First-principles data

| Crystal | Case | Method | Remark | F_restore on the departing fragment, t = 221.8 fs [eV/Å] | F_restore on the departing fragment, t = 283.3 fs [eV/Å] | F_restore on the departing fragment, t = 355.3 fs [eV/Å] |
|---|---|---|---|---|---|---|
| rearranged form of amorphous HfO2 with F, then modified (added HF: 1.7 per nm²) | recoil ejection of HfF5 from the surface, one trajectory at a recoil energy of 10.25 eV, collective outward-normal kick to HfF5 including bridging ligands, 1 Hf-O and 4 F-Hf surface bonds, Hf 1.84 Å below the highest atom, 1.19 nm² cell, 0 K, departing species defined as the kicked atoms and any ligands hanging on them, excluding any that split off | r2SCAN molecular dynamics | may be off, as the trajectory didn't conserve energy well; a learned potential made the glass | 1.10 | 0.31 | 0.26 |